{"formula": "CdZnS2", "sg": "P3m1", "case": "on the lattice of CdZnSe2", "xc": "PBE+D3", "remark": "without LO-TO splitting", "highest-frequency Γ mode without LO–TO splitting [1/cm]": 267}
{"formula": "cubic SnSi₂", "sg": "Fm3̄m", "xc": "PW91", "remark": "doubtful: it includes the strain energy of another functional's geometry", "energy relative to the I4̄m2 phase [meV atom⁻¹]": 606.3}